1. Ni2CuTi (I4/mmm, no. 139): GGA-PBEsol phonon-limited basal-plane resistivity at 300 K 13.03 micro-ohm cm, phonon-limited electrical resistivity ρ_c at 300 K 7.747 micro-ohm cm, electron-phonon coupling constant λ 0.160, electronic mean free path ℓ at 300 K 11.81 nm
2. TaPdCu (P-6m2), on the lattice of TaNiCu: r²SCAN phonon-limited basal-plane resistivity at 300 K 16.53 micro-ohm cm, phonon-limited electrical resistivity ρ_c at 300 K 11.92 micro-ohm cm, electron-phonon coupling constant λ 0.542, electronic mean free path ℓ at 300 K 5.895 nm
3. BaMg2Pt (R3m, no. 160): r²SCAN phonon-limited basal-plane resistivity at 300 K 28.53 micro-ohm cm, phonon-limited electrical resistivity ρ_c at 300 K 60.85 micro-ohm cm, electron-phonon coupling constant λ 0.511, electronic mean free path ℓ at 300 K 5.907 nm
4. TiCoSi (P-62m): GGA-PBEsol phonon-limited basal-plane resistivity at 300 K 154.8 micro-ohm cm, phonon-limited electrical resistivity ρ_c at 300 K 56.49 micro-ohm cm, electron-phonon coupling constant λ 0.421, electronic mean free path ℓ at 300 K 2.033 nm
5. ZrCuAg (P4/nmm): r²SCAN phonon-limited basal-plane resistivity at 300 K 28.42 micro-ohm cm, phonon-limited electrical resistivity ρ_c at 300 K 30.09 micro-ohm cm, electron-phonon coupling constant λ 0.410, electronic mean free path ℓ at 300 K 5.879 nm
6. Ti3C2Ge MAX phase: GGA-PBEsol phonon-limited basal-plane resistivity at 300 K 13.90 micro-ohm cm, phonon-limited electrical resistivity ρ_c at 300 K 19.36 micro-ohm cm, electron-phonon coupling constant λ 0.247, electronic mean free path ℓ at 300 K 11.06 nm [experimental value: resistivity = 28.6 μΩ cm (ceramic), resistivity = 28 μΩ cm (312 MAX phase, 300 K)]
7. NbZn2Mg (P4/mmm): r²SCAN phonon-limited basal-plane resistivity at 300 K 17.70 micro-ohm cm, phonon-limited electrical resistivity ρ_c at 300 K 11.88 micro-ohm cm, electron-phonon coupling constant λ 0.201, electronic mean free path ℓ at 300 K 10.77 nm
8. Ti3IrGa5 (P-62m): r²SCAN phonon-limited basal-plane resistivity at 300 K 142.7 micro-ohm cm, phonon-limited electrical resistivity ρ_c at 300 K 109.6 micro-ohm cm, electron-phonon coupling constant λ 0.819, electronic mean free path ℓ at 300 K 2.097 nm
9. Zr3Ir2In3 (P-62m): r²SCAN phonon-limited basal-plane resistivity at 300 K 59.85 micro-ohm cm, phonon-limited electrical resistivity ρ_c at 300 K 13.27 micro-ohm cm, electron-phonon coupling constant λ 0.265, electronic mean free path ℓ at 300 K 8.994 nm
10. W5Mo3 (P4/mmm, no. 123): GGA-PBEsol phonon-limited basal-plane resistivity at 300 K 5.285 micro-ohm cm, phonon-limited electrical resistivity ρ_c at 300 K 5.871 micro-ohm cm, electron-phonon coupling constant λ 0.305, electronic mean free path ℓ at 300 K 15.76 nm
11. Co2Zn2Ge (P-3m1, no. 164): r²SCAN phonon-limited basal-plane resistivity at 300 K 12.63 micro-ohm cm, phonon-limited electrical resistivity ρ_c at 300 K 33.70 micro-ohm cm, electron-phonon coupling constant λ 0.233, electronic mean free path ℓ at 300 K 8.079 nm
12. Rh4CuAl5 (P4/mmm, no. 123): r²SCAN phonon-limited basal-plane resistivity at 300 K 5.560 micro-ohm cm, phonon-limited electrical resistivity ρ_c at 300 K 5.859 micro-ohm cm, electron-phonon coupling constant λ 0.126, electronic mean free path ℓ at 300 K 44.82 nm
13. Ir2RhCu (I-4m2), on the lattice of Ir2RhPt: r²SCAN phonon-limited basal-plane resistivity at 300 K 12.63 micro-ohm cm, phonon-limited electrical resistivity ρ_c at 300 K 42.22 micro-ohm cm, electron-phonon coupling constant λ 0.447, electronic mean free path ℓ at 300 K 4.709 nm
14. AuCu3 (I4/mmm, no. 139): GGA-PBEsol phonon-limited basal-plane resistivity at 300 K 2.757 micro-ohm cm, phonon-limited electrical resistivity ρ_c at 300 K 2.273 micro-ohm cm, electron-phonon coupling constant λ 0.143, electronic mean free path ℓ at 300 K 33.01 nm [experimental value: AuCu3 (Pm-3m): resistivity = 4.6 μΩ cm (ordered, slow cooled from 400 C, before irradiation); AuCu3 (Pm-3m): resistivity = 5.5 μΩ cm (equilibrium atomic order at 150 C; measurement temperature not clearly stated); AuCu3 (ordered, Pm-3m): electron–phonon coupling constant = 0.13 (4.2 K, ordered (annealed) alloy, point-contact lambda derived from spectra, point-contact spectroscopy)]
15. Ti2S (P63/mmc, no. 194), lattice fixed to that of Zr2S: GGA-PBEsol phonon-limited basal-plane resistivity at 300 K 113.5 micro-ohm cm, phonon-limited electrical resistivity ρ_c at 300 K 75.55 micro-ohm cm, electron-phonon coupling constant λ 0.362, electronic mean free path ℓ at 300 K 2.543 nm [experimental value: unstrained Ti2S (Pnnm): resistivity = 300 μΩ cm (293 K)]
16. W2IrRu (P4/mmm, no. 123): r²SCAN phonon-limited basal-plane resistivity at 300 K 10.75 micro-ohm cm, phonon-limited electrical resistivity ρ_c at 300 K 17.84 micro-ohm cm, electron-phonon coupling constant λ 0.619, electronic mean free path ℓ at 300 K 6.245 nm
17. ZrIn2Zn (I4/mmm): r²SCAN phonon-limited basal-plane resistivity at 300 K 29.79 micro-ohm cm, phonon-limited electrical resistivity ρ_c at 300 K 28.26 micro-ohm cm, electron-phonon coupling constant λ 0.555, electronic mean free path ℓ at 300 K 4.337 nm
18. SrIrZn2 (R3m, no. 160): r²SCAN phonon-limited basal-plane resistivity at 300 K 25.45 micro-ohm cm, phonon-limited electrical resistivity ρ_c at 300 K 81.79 micro-ohm cm, electron-phonon coupling constant λ 0.504, electronic mean free path ℓ at 300 K 6.588 nm
19. VTaAl6 (P4/mmm, no. 123): GGA-PBEsol (remark: doubtful) phonon-limited basal-plane resistivity at 300 K 33.66 micro-ohm cm, phonon-limited electrical resistivity ρ_c at 300 K 25.46 micro-ohm cm, electron-phonon coupling constant λ 0.108, electronic mean free path ℓ at 300 K 29.43 nm
20. Sc2NbB6 (P6/mmm): r²SCAN phonon-limited basal-plane resistivity at 300 K 8.348 micro-ohm cm, phonon-limited electrical resistivity ρ_c at 300 K 9.787 micro-ohm cm, electron-phonon coupling constant λ 0.247, electronic mean free path ℓ at 300 K 18.39 nm
21. Au2InAl3 (P-4m2, no. 115): r²SCAN phonon-limited basal-plane resistivity at 300 K 6.702 micro-ohm cm, phonon-limited electrical resistivity ρ_c at 300 K 7.650 micro-ohm cm, electron-phonon coupling constant λ 0.367, electronic mean free path ℓ at 300 K 17.39 nm
22. LaPt2Sn (R-3m, no. 166): r²SCAN phonon-limited basal-plane resistivity at 300 K 14.57 micro-ohm cm, phonon-limited electrical resistivity ρ_c at 300 K 55.30 micro-ohm cm, electron-phonon coupling constant λ 0.544, electronic mean free path ℓ at 300 K 7.397 nm
23. Sc3Ir2In (P4/mmm, no. 123): r²SCAN phonon-limited basal-plane resistivity at 300 K 20.67 micro-ohm cm, phonon-limited electrical resistivity ρ_c at 300 K 16.04 micro-ohm cm, electron-phonon coupling constant λ 0.240
24. BaSrPt (I4mm, no. 107), lattice fixed to that of BaSrCu: GGA-PBEsol phonon-limited basal-plane resistivity at 300 K 67.97 micro-ohm cm, phonon-limited electrical resistivity ρ_c at 300 K 50.47 micro-ohm cm, electron-phonon coupling constant λ 0.375, electronic mean free path ℓ at 300 K 7.538 nm
25. Sc2TeSe (R-3m, no. 166): r²SCAN phonon-limited basal-plane resistivity at 300 K 55.70 micro-ohm cm, phonon-limited electrical resistivity ρ_c at 300 K 189.6 micro-ohm cm, electron-phonon coupling constant λ 0.488, electronic mean free path ℓ at 300 K 3.488 nm
26. ScTi4Cu (P4/mmm, no. 123): r²SCAN phonon-limited basal-plane resistivity at 300 K 56.50 micro-ohm cm, phonon-limited electrical resistivity ρ_c at 300 K 82.70 micro-ohm cm, electron-phonon coupling constant λ 0.474, electronic mean free path ℓ at 300 K 3.297 nm
27. Mg3PtPd2 (P4/mmm, no. 123): r²SCAN phonon-limited basal-plane resistivity at 300 K 3.474 micro-ohm cm, phonon-limited electrical resistivity ρ_c at 300 K 2.466 micro-ohm cm, electron-phonon coupling constant λ 0.123, electronic mean free path ℓ at 300 K 44.41 nm
28. Lu2PtAl3 (R-3m, no. 166): r²SCAN phonon-limited basal-plane resistivity at 300 K 23.45 micro-ohm cm, phonon-limited electrical resistivity ρ_c at 300 K 16.88 micro-ohm cm, electron-phonon coupling constant λ 0.365, electronic mean free path ℓ at 300 K 6.614 nm
29. Hf2Te (I4/mmm, no. 139): GGA-PBEsol phonon-limited basal-plane resistivity at 300 K 32.95 micro-ohm cm, phonon-limited electrical resistivity ρ_c at 300 K 27.82 micro-ohm cm, electron-phonon coupling constant λ 0.606, electronic mean free path ℓ at 300 K 3.995 nm
30. Sc3Al (I4/mmm, no. 139), lattice fixed to that of Sc3Ga: GGA-PBEsol phonon-limited basal-plane resistivity at 300 K 64.09 micro-ohm cm, phonon-limited electrical resistivity ρ_c at 300 K 37.27 micro-ohm cm, electron-phonon coupling constant λ 0.344, electronic mean free path ℓ at 300 K 3.650 nm
31. Ta2HfMoP4 (P3m1, no. 156), lattice fixed to that of Ta2NbMoP4: r²SCAN phonon-limited basal-plane resistivity at 300 K 35.35 micro-ohm cm, phonon-limited electrical resistivity ρ_c at 300 K 90.09 micro-ohm cm, electron-phonon coupling constant λ 0.196, electronic mean free path ℓ at 300 K 9.407 nm
32. NiCo2SiGe (P-6m2, no. 187), at p = 3 GPa: r²SCAN phonon-limited basal-plane resistivity at 300 K 14.19 micro-ohm cm, phonon-limited electrical resistivity ρ_c at 300 K 25.38 micro-ohm cm, electron-phonon coupling constant λ 0.252, electronic mean free path ℓ at 300 K 6.955 nm